DFT results

According to transition-state theory on rev-vdW-DF2//r2SCAN+rVV10, the reaction O-CrO2Cl* + H2O → O-CrO2(OH)* + HCl (co-reactant's ligand exchange; following O-H* + CrO2Cl2 → O-CrO2Cl* + HCl; the grafted Cr is bonded to one O of the surface) on α-cristobalite SiO2(101) with 4.9 single silanols per nm² (1.63 nm² cell) (remark: r2SCAN+rVV10 missed its lab check on barriers; the products lie above the transition state) has a common logarithm of the barrier-crossing frequency per free site, in s⁻¹, from the gas at 1 Torr and 100 °C of -1.4, a common logarithm of the barrier-crossing frequency per free site, in s⁻¹, from the gas at 1 Torr and 200 °C of -0.5, a common logarithm of the barrier-crossing frequency per free site, in s⁻¹, from the gas at 1 Torr and 300 °C of 0.0, a common logarithm of the barrier-crossing frequency per free site, in s⁻¹, from the gas at 1 Torr and 400 °C of 0.5, a lg(k/s⁻¹), adsorbed state → TS, at 100 °C of 1.8 and a lg(k/s⁻¹), adsorbed state → TS, at 200 °C of 4.2.
According to transition-state theory on HSE06-D3(BJ)//r2SCAN+rVV10, the reaction GeH3Cl(g) → GeH3* + Cl* (dissociative adsorption; GeH3 goes to the Ge rest atom and Cl to the Ge adatom) at an adatom and the nearest rest atom (bare Ge and bare Ge) on clean Ge(111)-2x2, adatom model (slab model with a 1.66 nm² lateral cell) (remark: r2SCAN+rVV10 missed its lab check on barriers) has a common logarithm of the barrier-crossing frequency per free site, in s⁻¹, from the gas at 1 Torr and 300 °C of 3.7, a common logarithm of the barrier-crossing frequency per free site, in s⁻¹, from the gas at 1 Torr and 400 °C of 3.4, a common logarithm of the barrier-crossing frequency per free site, in s⁻¹, from the gas at 1 Torr and 500 °C of 3.2, a lg(k/s⁻¹), adsorbed state → TS, at 300 °C of 9.6, a lg(k/s⁻¹), adsorbed state → TS, at 400 °C of 9.8 and a lg(k/s⁻¹), adsorbed state → TS, at 500 °C of 10.0.
At the transition-state theory on HSE06-D3(BJ)//r2SCAN+rVV10 level, the etch step (*Si)(*SiF)2SiF + HCl(g) → (*Si)(*SiF)SiClF + *SiHF (HCl breaking the Si-Si chain bond) on (110) surface of silicon with every outermost atom terminated by a single fluorine atom (simulation box with 1.25 nm² in-plane area) (remark: r2SCAN+rVV10 missed its lab check on barriers) shows a log10 of the elementary-step rate per free surface site in s⁻¹ from the gas at p = 1 Torr and T = 25 °C of -28.0, a log10 of the elementary-step rate per free surface site in s⁻¹ from the gas at p = 1 Torr and T = 250 °C of -14.8, a log10 of the elementary-step rate per free surface site in s⁻¹ from the gas at p = 1 Torr and T = 600 °C of -7.6, a log₁₀[k(25 °C)/s⁻¹] for reaction from the adsorbed complex of -21.4 and a log₁₀[k(250 °C)/s⁻¹] for reaction from the adsorbed complex of -7.2.